DFT results

Calculations on CdHf2N (Cmcm) with OFR2 yield an E_form of -1.06 eV/atom. Calculations on InZn2AgSe4 (I-42m) with SevenNet-0 (machine-learned potential) yield a V/N of 26.3 Å3/atom. Calculations on ZnMoZrHf (P4mm) with DFT (PBEsol) (remark: without LO-TO splitting) yield a highest-frequency Γ mode without LO–TO splitting of 217 1/cm. Calculations on Nb2Si (I4/mcm) with DFT (PBEsol) yield a DOS near EF (about ±0.2 eV) of 0.694 states/eV per atom, a modulus of rigidity (Hill average) of 103.7 GPa, a Hill-averaged Young's modulus of 265.9 GPa, a C11 of 321.4 GPa, a C12 of 141.4 GPa and a C13 of 153.0 GPa. With DFT (PBEsol), we obtain for AuCs2Br (P4/mmm) (remark: without LO-TO splitting) a highest-frequency Γ mode without LO–TO splitting of 78 1/cm. Calculations on Cu8Ge (I4/mmm) with r²SCAN-L (remark: doubtful: it includes the strain energy of another functional's geometry) yield an E_form of 0.02 eV/atom. Calculations on BaO2 (Pa-3) with r2SCAN meta-GGA yield a volumetric mass density of 4.925 g/cm3, a mean nearest-neighbour distance of 1.899 Å, a lattice parameter along the a axis of 6.112 Å and an average of the 6 shortest interatomic distances from the Ba site of 2.693 Å. Experimentally, BaO2 (tetragonal, I4/mmm) has a density of 5.43 g/cm³. With r2SCAN meta-GGA, we obtain for AlZn2Ag (Pmmn) a V/N of 15.4 Å3/atom. With r2SCAN meta-GGA, we obtain for AlGaPBi (Cc) (remark: without LO-TO splitting) a highest-frequency Γ mode without LO–TO splitting of 421 1/cm. With PET-OMat-S (machine-learned potential), we obtain for AuPd5 (P4/mmm) a modulus of rigidity (Hill average) of 36.16 GPa, a Hill-averaged Young's modulus of 100.7 GPa, a C11 of 223.3 GPa, a C12 of 101.7 GPa, a C13 of 145.5 GPa and a C33 of 177.1 GPa. With DFT (PBEsol), we obtain for TaSiC2 (R3m) an E_form of 0.09 eV/atom. With PBEsol+DMFT, we obtain for NiBaPF (P4/nmm) a largest local d moment surviving at long times in the paramagnet of 0.019 μB, a max. instantaneous d moment of 0.917 μB and an effective mass enhancement of 1.115. With PET-OMat-S (machine-learned potential), we obtain for PdPtAl2 (P4/mmm) a modulus of rigidity (Hill average) of 44.50 GPa, a Hill-averaged Young's modulus of 122.3 GPa, a C11 of 187.2 GPa, a C12 of 153.1 GPa, a C13 of 147.1 GPa and a C33 of 193.7 GPa. With r2SCAN meta-GGA, we obtain for Cd3SnSe4 (I-42m) (+1% uniaxial strain along [100]) (remark: without LO-TO splitting) a highest-frequency Γ mode without LO–TO splitting of 174 1/cm. With DFT (PBEsol), we obtain for PdLiCsO2 (C2/m) an electron band mass of 0.61 m_0. With rev-vdW-DF2, we obtain for Hf6N2O (P-31m) a DOS near EF (about ±0.4 eV) of 0.664 states/eV per atom.